First-principles data

- Ti₅Fe₄Au (space group P4/mmm, tetragonal): DFT (r2SCAN) states at the Fermi level per eV per atom of its element (Ti 3d) 0.56, states at the Fermi level per eV per atom of its element (Fe 3d) 0.63, states at the Fermi level per eV per atom of its element (Au 5d) 0.13
- CaAg3In2 (space group Cmcm): DFT (r2SCAN) interband ε2 (0.5 eV) 107, interband ε2 (0.75 eV) 64, interband ε2 (1 eV) 38, interband ε2 (1.25 eV) 25, interband ε2 (1.5 eV) 20, interband ε2 (2 eV) 17
- NaTlCl₄ (space group I4₁/a, tetragonal): r2SCAN+rVV10 shifted to the HSE06 gap refractive index at long wavelengths 1.88, electronic permittivity 3.55, refractive index at 589 nm 1.96, birefringence at long wavelengths 0.076, birefringence at 589 nm 0.087, Abbe number 15
- SrRuAs₂ (space group P4/nmm, tetragonal): DFT (r2SCAN) plasma frequency 5.37 eV, rms Fermi velocity 7.96 ×10⁵ m/s, resistivity times mean free path 17.5 ×10⁻¹⁶ Ω m², lowest plasma frequency 0.50 eV, highest plasma frequency 6.57 eV, resistivity times mean free path along best axis 11.8 ×10⁻¹⁶ Ω m²
- BaRh₅Sb₂ (space group Immm, orthorhombic): DFT (r2SCAN) field gradient Vzz (Ba) -1.52 ×10²¹ V/m², field gradient's asymmetry (Ba) 0.07, quadrupole coupling size (Ba) 8.67 MHz, highest NQR line (Ba) 4.34 MHz, field gradient Vzz (Sb) 12.1 ×10²¹ V/m², field gradient's asymmetry (Sb) 0.11
- Hf3Pt2Si3 (space group Cmcm): DFT (r2SCAN) energy of formation -1.05 eV per atom
- BaTa₂F₁₁ (space group Ibam, orthorhombic): DFT (r2SCAN) field gradient Vzz (Ba) -5.05 ×10²¹ V/m², field gradient's asymmetry (Ba) 0.93, quadrupole coupling size (Ba) 28.8 MHz, highest NQR line (Ba) 16.4 MHz, field gradient Vzz (Ta) 26.8 ×10²¹ V/m², field gradient's asymmetry (Ta) 0.78
- MgNiPt2 (space group Cmmm): DFT (r2SCAN) absorption of a small sphere in water (400 to 700 nm) 17 μm²/μm³, absorption of a small sphere in water (700 to 1350 nm) 4.5 μm²/μm³
- NaOsO3 (space group R3): DFT (r2SCAN) mean Bader basin volume (Na) 8.8 Å³, mean Bader basin volume (Os) 16.5 Å³, mean Bader basin volume (O) 18.9 Å³
- RbH3Cl4 (space group R-3c): DFT (r2SCAN) mean Bader basin volume (Rb) 28.9 Å³, mean Bader basin volume (H) 3.3 Å³, mean Bader basin volume (Cl) 36.1 Å³
- NaTlFe₂I₈ (space group C2/m, monoclinic): r2SCAN+U+rVV10 electron mass (along b) 14 m_e, electron mass (at 12° from [101]) 22 m_e, electron mass (at 22° from [10−1]) 34 m_e
- CrV5(PO4)6 (space group P1): r2SCAN+U electron density of states mass 15 m_e, effective density of conduction states at 300 K 1.5e+21 per cm³, distance to the next conduction band of its spin 1.14 eV, distance to the conduction bottom of the other spin 0.08 eV, hole mass 34 m_e, hole density of states mass 12 m_e